First-principles data

Within MACE-MPA-0 (machine-learned potential), the palladium lead sulfide PdPbS (space group Pca2₁) (remark: doubtful: it relaxed to a cell whose proportions differ from the given one's by over 8%) is found to have a volume per atom of 21.4 Å³ per atom.

Within DFT (PBEsol), Fe₃CoPdPt intermetallic (space group P2/m) (m/n superlattice, m = 2, n = 2) is found to have a ρ of 11.66 g/cc, an average distance from each atom to its closest neighbor of 2.462 angstrom, a unit cell dimension a of 4.377 angstrom, a lattice parameter b of 10.82 angstrom, a cell length c of 6.398 angstrom and an interaxial angle β in the conventional cell of 97.03 °.

ordered Si₀.₅Ge₀.₅SSe (space group C2/m) (m/n superlattice, m = 1, n = 1) was studied in HSE06+D3, where its calculated energy gap equals 2.84 eV.

MnCo₂Al₂Ga₂ intermetallic (space group P4/mmm) (m/n superlattice, m = 2, n = 2) was studied in DFT (PBEsol), where its mean density of states in a window of roughly ±0.4 eV centred on EF equals 0.648 states/eV per atom, its degree of spin polarisation around EF equals -27.61 %, its maximum site-projected spin moment equals 1.749 μ_B, its MAE (positive for easy axis) equals 0.014 meV/atom, its magnetocrystalline anisotropy energy density (positive for an easy axis) equals 0.175 MJ/m³ and its orbital contribution to the magnetic moment of the most magnetic element equals 0.033 μ_B.